Calculated properties

## trigonal TiPt₄S₁₀ in #164, neutral vacant S site (VS) (site 1 of 5), 45 atoms per supercell
GFN1-xTB (tight binding) results
computed largest eigenvalue gap in the neighborhood of the Fermi level: 0.608 eV
computed E_LUMO − E_HOMO: 0.000 eV

## NbW4Mo in C2/m, (100) surface, 7.8 Å film
DFT-r2SCAN results
specific surface energy: 3.7 J m-2